Compound, Symmetry, System, Theory, Remark, Result
Sr2Ir2GaSi, P4mm, -, HSE, -, average DOS within approximately ±0.4 eV of the Fermi level 0.391 states/eV per atom
tetragonal HfZrNi2Ge4, No. 99, -, GGA-PBEsol, -, average DOS within approximately ±0.4 eV of the Fermi level 0.618 states/eV per atom
rhombohedral SrRhZnIn, No. 160, -, SOGGA11, "doubtful: the average over energy may be far from the value at the Fermi level itself, and can even change the other way", average DOS within approximately ±0.4 eV of the Fermi level 0.555 states/eV per atom
cubic Mo3Ni2N, No. 213, "sulfur-on-nitrogen substitution, 1/4 substitution", GGA-PBEsol, -, average DOS within approximately ±0.4 eV of the Fermi level 0.675 states/eV per atom
tetragonal Mg2ZrRh, No. 99, "neutral magnesium vacancy (13-fold site), 32-atom supercell", LDA, -, average DOS within approximately ±0.4 eV of the Fermi level 0.735 states/eV per atom
tetragonal Ti2Mo2N3, No. 139, "neutral nitrogen vacancy (next to 4 Mo and 2 Ti), 35-atom supercell", r²SCAN, -, average DOS within approximately ±0.4 eV of the Fermi level 0.461 states/eV per atom
TiCu4ZnAl2, P4/mmm, "neutral Cu vacancy, 32-atom cell", r²SCAN, -, average DOS within approximately ±0.4 eV of the Fermi level 0.410 states/eV per atom
tetragonal Sn4S5, No. 87, "neutral sulfur vacancy (5-fold site), 36-atom supercell", HISS, -, average DOS within approximately ±0.4 eV of the Fermi level 0.029 states/eV per atom
monoclinic FeCo2Pd2Pt, No. 8, -, GGA-PBEsol, -, average DOS within approximately ±0.4 eV of the Fermi level 1.106 states/eV per atom; near-EF spin polarization -54.25 %; maximum local spin moment 2.833 μB
tetragonal La8Ge5Bi, No. 82, "tin-on-germanium substitution (site 1 of 2), 1/10 substitution", HSE12s+SOC, -, average DOS within approximately ±0.4 eV of the Fermi level 0.531 states/eV per atom
monoclinic CaMg2Zn9, No. 12, "aluminum-on-zinc substitution (site 2 of 3), 1/27 substitution", r²SCAN, -, average DOS within approximately ±0.4 eV of the Fermi level 0.264 states/eV per atom
rhombohedral ordered AlP0.5As0.5, No. 166, -, MS-PBEl, -, average DOS within approximately ±0.4 eV of the Fermi level 0.288 states/eV per atom
Nb2CoNi3, P63/mmc, -, MVS, -, average DOS within approximately ±0.4 eV of the Fermi level 1.102 states/eV per atom; near-EF spin polarization -19.58 %; maximum local spin moment 1.708 μB
hexagonal Pd5AuIn3, No. 193, "neutral palladium vacancy (11-fold site), 36-atom supercell", GGA-PBEsol, -, average DOS within approximately ±0.4 eV of the Fermi level 0.358 states/eV per atom
cubic HfNiCuIn, No. 216, "titanium-on-hafnium substitution, 1/8 substitution", HSE, -, average DOS within approximately ±0.4 eV of the Fermi level 0.274 states/eV per atom
Ti2MoCo6Ni3, R3m, -, HSE, -, average DOS within approximately ±0.4 eV of the Fermi level 0.464 states/eV per atom
trigonal YbRh6P4, No. 143, "selenium-on-phosphorus substitution (9-fold site), 1/12 substitution", GGA-PBEsol, -, average DOS within approximately ±0.4 eV of the Fermi level 1.717 states/eV per atom
trigonal Sn5Te7, No. 164, -, r2SCAN+rVV10, -, average DOS within approximately ±0.4 eV of the Fermi level 0.475 states/eV per atom
triclinic BaBiO3, No. 2, "tin-on-bismuth substitution (site 2 of 2), 1/6 substitution", HSE, -, average DOS within approximately ±0.4 eV of the Fermi level 0.062 states/eV per atom
hexagonal Mg2TaAlB8, No. 191, "neutral aluminum vacancy, 48-atom supercell", vdW-DF-cx, -, average DOS within approximately ±0.4 eV of the Fermi level 0.200 states/eV per atom
hexagonal TiNiSi, No. 189, -, r2SCAN+SOC, -, average DOS within approximately ±0.4 eV of the Fermi level 0.591 states/eV per atom
tetragonal BaCaFe2O6, No. 123, -, r²SCAN, -, average DOS within approximately ±0.4 eV of the Fermi level 0.172 states/eV per atom; near-EF spin polarization 16.37 %; maximum local spin moment 3.276 μB
tetragonal Ba4Zn4N, No. 139, -, HSE, -, average DOS within approximately ±0.4 eV of the Fermi level 0.630 states/eV per atom
BaAuAl6, P4/mmm, "neutral Al interstitial, 32-atom cell", vdW-DF-cx, -, average DOS within approximately ±0.4 eV of the Fermi level 0.281 states/eV per atom
cubic InTe, No. 225, "tantalum-on-indium substitution, 1/16 substitution", optB86b-vdW, -, average DOS within approximately ±0.4 eV of the Fermi level 0.451 states/eV per atom
tetragonal Pd3Cu2, No. 139, -, r²SCAN, -, "average DOS within approximately ±0.4 eV of the Fermi level 1.022 states/eV per atom; Hill shear modulus 50.47 GPa; Young's modulus (Voigt–Reuss–Hill average) 138.2 GPa; Poisson's ratio νH in the Hill approximation 0.369; polycrystalline longitudinal elastic wave velocity vl 4.721 km s⁻¹; speed of sound (shear waves, polycrystal) 2.151 km s⁻¹"
hexagonal Ni3InSn5, No. 191, "neutral interstitial nitrogen, 27-atom supercell", r²SCAN, -, average DOS within approximately ±0.4 eV of the Fermi level 0.506 states/eV per atom
Zr3Pt3Al2Ga, Amm2, -, optB88-vdW, -, average DOS within approximately ±0.4 eV of the Fermi level 0.423 states/eV per atom
Ta4MoSSe9, Cm, "Bi substituting for Se (site 9 of 9), 1 in 27", optB88-vdW, -, average DOS within approximately ±0.4 eV of the Fermi level 0.662 states/eV per atom
Mg2InCuAl3Ge2, Amm2, -, MS-PBEl, -, average DOS within approximately ±0.4 eV of the Fermi level 0.316 states/eV per atom
tetragonal La2NiIn10, No. 139, "neutral indium-on-lanthanum antisite, 26-atom supercell", HSE12, doubtful, average DOS within approximately ±0.4 eV of the Fermi level 0.244 states/eV per atom
Ca3Mg2Au3, P-31m, "neutral Ca vacancy, 48-atom cell", LDA, -, average DOS within approximately ±0.4 eV of the Fermi level 0.526 states/eV per atom